Simulation summary

r²SCAN predicts that tetragonal Co<sub>3</sub>PdPt<sub>12</sub> (P4/mmm, tetragonal) has a worst-axis resistivity scaling figure of merit ρ<sub>0</sub> × λ of 9.64 ×10⁻¹⁶ Ω m² and a spin polarisation of the current of 13 %.
r²SCAN predicts that tetragonal Mg<sub>2</sub>PdGa<sub>8</sub> (P4/mmm, tetragonal) has a worst-axis resistivity scaling figure of merit ρ<sub>0</sub> × λ of 11.7 ×10⁻¹⁶ Ω m².
r²SCAN predicts that monoclinic Ti<sub>4</sub>Ta<sub>2</sub>Ga<sub>3</sub>C<sub>3</sub> (C2/c, monoclinic) has a worst-axis resistivity scaling figure of merit ρ<sub>0</sub> × λ of 23.6 ×10⁻¹⁶ Ω m².
r²SCAN predicts that Y3Sc2In3 (Immm) has a worst-axis resistivity scaling figure of merit ρ<sub>0</sub> × λ of 41.0 ×10⁻¹⁶ Ω m².
r²SCAN gives orthorhombic CaCo<sub>2</sub>RhSi<sub>2</sub> (Imma, orthorhombic) a worst-axis resistivity scaling figure of merit ρ<sub>0</sub> × λ of 31.7 ×10⁻¹⁶ Ω m².
r²SCAN predicts that monoclinic Fe<sub>3</sub>PdAl<sub>4</sub> (P2/m, monoclinic) has a worst-axis resistivity scaling figure of merit ρ<sub>0</sub> × λ of 34.6 ×10⁻¹⁶ Ω m².
r2SCAN+rVV10 predicts that orthorhombic La<sub>3</sub>PTe<sub>2</sub> (Immm, orthorhombic) has a worst-axis resistivity scaling figure of merit ρ<sub>0</sub> × λ of 31.9 ×10⁻¹⁶ Ω m².
r²SCAN predicts that monoclinic V<sub>2</sub>Pd<sub>5</sub>Pt<sub>4</sub> (P2/m, monoclinic) has a worst-axis resistivity scaling figure of merit ρ<sub>0</sub> × λ of 23.6 ×10⁻¹⁶ Ω m².
r²SCAN gives orthorhombic MgZnAl (Imma, orthorhombic) a worst-axis resistivity scaling figure of merit ρ<sub>0</sub> × λ of 10.8 ×10⁻¹⁶ Ω m².
r²SCAN gives tetragonal CsIr<sub>2</sub>As<sub>2</sub> (I4/mmm, tetragonal) a worst-axis resistivity scaling figure of merit ρ<sub>0</sub> × λ of 125 ×10⁻¹⁶ Ω m².
r²SCAN predicts that tetragonal NiRh<sub>2</sub>Zn<sub>4</sub> (I4/mmm, tetragonal) has a worst-axis resistivity scaling figure of merit ρ<sub>0</sub> × λ of 28.7 ×10⁻¹⁶ Ω m².
r²SCAN predicts that monoclinic BaCo<sub>2</sub>Sn<sub>2</sub> (C2/c, monoclinic) has a worst-axis resistivity scaling figure of merit ρ<sub>0</sub> × λ of 70.5 ×10⁻¹⁶ Ω m².
r2SCAN+rVV10 predicts that monoclinic La<sub>4</sub>PSeS<sub>2</sub> (P2/m, monoclinic) has a worst-axis resistivity scaling figure of merit ρ<sub>0</sub> × λ of 23.1 ×10⁻¹⁶ Ω m².
r²SCAN gives monoclinic NiPd<sub>4</sub>Pt (P2/m, monoclinic) a worst-axis resistivity scaling figure of merit ρ<sub>0</sub> × λ of 9.80 ×10⁻¹⁶ Ω m² and a spin polarisation of the current of 19 %.
r²SCAN gives monoclinic Ti<sub>3</sub>Ni<sub>2</sub>Pt (P2/m, monoclinic) a worst-axis resistivity scaling figure of merit ρ<sub>0</sub> × λ of 25.9 ×10⁻¹⁶ Ω m² and a spin polarisation of the current of 37 %.
r²SCAN gives trigonal Y<sub>2</sub>Mg<sub>3</sub>Au<sub>4</sub> (P-3m1, trigonal) a worst-axis resistivity scaling figure of merit ρ<sub>0</sub> × λ of 19.2 ×10⁻¹⁶ Ω m².